DFT results

With r²SCAN+rVV10, we obtain for the etch step (*NH)2(*O)SiF + H2O(g) → (*NH)(*O)SiF(OH) + *NH2 (H2O breaking the Si-N back bond) on amorphous Si2N2O with 1.7 NH2, 3.4 OH and 3.4 NH per nm² (at the Si that starts bonded to F at 1.59, O at 1.64, N at 1.69 and N at 1.71 Å, whose 1.71 Å bond breaks, 1.18 nm² cell) (remark: one patch of a glass that a learned potential made; one site of one small amorphous model; the surface is metastable, as it has a lower form) a Hirshfeld partial charge on the reacting silicon in the transition state of 0.53 e, a Hirshfeld partial charge on the reacting oxygen in the transition state of -0.29 e and a Hirshfeld partial charge on the reacting hydrogen in the transition state of 0.09 e.